DFT results

With TASK, we obtain for near-interfacial O_i defect in an a-Al₂O₃/a-SiO₂ stack (host: amorphous SiO₂, depth from interface 2: 0.7 Å, coordination at charge +1: 1 Al + 1 Si, at charge -2: 1 Al + 1 Si) (remark: one site in one model; one charge is only metastable; the defect moves or rebonds away from this site; the same calculation in HSE06 missed its lab check) an Et − Ev (+1/0), a-Al₂O₃ of -1.31 eV.